Crystal & Space group & System & Method & Lowest zone-center optical phonon frequency (negative if imaginary) [cm⁻¹] \\
\hline
ZrAgAu & I4mm & on the lattice of TiAgAu & r²SCAN & 145.2 \\